Computed values

| Formula | Symmetry | Case | Theory | Remark | Result |
|---|---|---|---|---|---|
| VTi2Pt2S10 | P-3m1 | - | LDA | - | magnetic moment per atom 0.07 μ_B/atom |
| Ru3Rh2Co2 | R-3m | - | PBEsol | - | volume per atom 12.7 Å³/atom |
| wurtzite cadmium sulfide | - | [0001]–[112̄0] shear strain: +1.5% | SevenNet-0 (machine-learned potential) | - | energy relative to the unstrained structure 0.213 meV atom⁻¹; shear stress σ_s 0.174 GPa |
| hexagonal HfSe | P6₃/mmc | constrained to the TiSe lattice | v2-sregTM | - | D(E) averaged from about 0.2 eV below to about 0.2 eV above E_F 0.322 states/eV per atom; mean carrier speed at the Fermi energy 4.707 10⁵ m/s |
| NbAu2 | P6/mmm | -3% biaxial strain in the (11-20) plane | r2SCAN | - | lattice strain perpendicular to the (112̄0) planes 2.398 % |
| W2S3Se | R3m | -3.6% biaxial strain in the (0001) plane, other dimensions held | PET-MAD-S 1.6+D3(BJ) (machine-learned potential) | - | energy relative to the unstrained structure 46.60 meV atom⁻¹; average in-plane stress (tensile positive) -11.70 GPa |
| tetrataenite (NiFe) | - | ε_[100] = +3%, uniaxial | EAM (force field) | not the ground state | energy relative to the unstrained structure 5.067 meV atom⁻¹; uniaxial stress (tension positive) 4.459 GPa |
| rhombohedral MgSc₂SiSe₆ | R3̄ | - | PBEsol | - | lowest ω_opt(Γ) (< 0 if imaginary) 74.83 cm⁻¹ |
| orthorhombic PtNi₄ | Immm | - | MACE-MPA-0 (machine-learned potential) | without LO-TO splitting | highest Γ-point phonon frequency 236 cm⁻¹ |
| monoclinic In₄Ga₂AlAs₇ | C2 | (001) biaxial strain, ε = +1.6% | HSE06 | - | lattice constant a 13.46 Å; lattice parameter b 6.011 Å; c-axis lattice parameter 9.221 Å; density 5.164 g/cm3; average nearest-neighbor distance 2.531 Å; smallest first-neighbour distance of indium 2.640 Å |
| Zr₂InC MAX phase | P6₃/mmc | - | HSE06 | - | D(E) averaged from about 0.2 eV below to about 0.2 eV above E_F 0.220 states/eV per atom; modulus of rigidity (Hill average) 95.25 GPa; Young's modulus (Voigt–Reuss–Hill average) 229.3 GPa; C11 276.8 GPa; C12 65.98 GPa; C13 59.89 GPa |
| cubic MnIrCoSn | F4̄3m | - | SOGGA | - | D(E) averaged from about 0.2 eV below to about 0.2 eV above E_F 0.271 states/eV per atom; mean carrier speed at the Fermi energy 6.037 10⁵ m/s; spin polarisation in the vicinity of the Fermi level 89.09 %; maximum local spin moment 3.398 μ_B |